We ran r²SCAN+SOC on the CuPd₃ (0001) surface [P6₃/mmc] (6.7 Å slab) and found that its workfunction is 5.18 eV.